Computed values

DFT-PBEsol gives a (010)-oriented surface of Mn₆Rh₅Pd (space group Cmmm) (film thickness 6.4 Å) a workfunction of 4.69 eV.
DFT-r2SCAN gives a (001) slab of Ti₅Ru₆As (about 13 Å thick, orientation given in the ordered crystal's axes, with hafnium in place of the outermost titanium) a calculated band gap Eg of 0.00 eV.
DFT-r2SCAN gives Y₅Ag (space group P4/mmm) a density of states within about 0.2 eV of the Fermi energy of 1.512 states/eV per atom.
DFT-PBEsol gives a (100)-oriented surface of YbFe₂Ge₂ (space group I4/mmm) (film thickness 5.8 Å) a magnetic moment per atom of 0.68 μB/atom.
DFT-PBEsol predicts that a neutral vacancy on the barium sublattice in BaPtZn (space group P6₃/mmc) (periodic cell with 24 atoms) (remark: doubtful) has a density of states within about 0.4 eV of the Fermi energy of 0.312 states/eV per atom.
PET-MAD-S 1.6 (machine-learned potential) predicts that an arsenic atom occupying a tellurium lattice site (site 3 of 4) in Cd₃SeTe₂ (space group Cm) (1 of 12 replaced) has a substitution energy E_sub of 1.18 eV.
DFT-r2SCAN predicts that LuCuCoP2 (space group F222) has a lattice constant a of 5.372 Å, a b of 5.382 Å, a cell parameter along the c axis of 9.473 Å, a D_calc of 8.716 g/cc, a mean nearest-neighbour distance of 2.396 Å and a mean P–neighbor distance (5 nearest neighbors) of 2.267 Å.
HSEsol predicts that the (001) surface of Ir5Rh4 (space group I4/mmm) (7.6 Å film) has a workfunction of 5.64 eV.